Calculated properties

Q: What does DFT-r2SCAN give for Hf2TiPt9 (space group P-3m1) (-0.75% biaxial strain in the (0001) plane)?
A: The density of states within about 0.4 eV of the Fermi level is 0.420 states/eV per atom, the energy relative to the unstrained cell is 2.784 meV/atom and the mean in-plane stress, positive in tension is -3.826 GPa.

Task: estimate the r²SCAN+D3(BJ) result for Cu2TeI5Br (space group P1, #1).
Answer: mean distance from I to its nearest neighbour 2.500 Å

Task: estimate the DFT-HSE06 result for CaAg2Se2 (space group P-3m1).
Answer: calculated smallest direct gap 1.488 eV and hole mass (harmonic mean over directions) 0.633 m_e

Q: What does r²SCAN0 give for MgBeZn2Se4 (space group R3m, #160)?
A: The calculated smallest direct gap is 3.925 eV.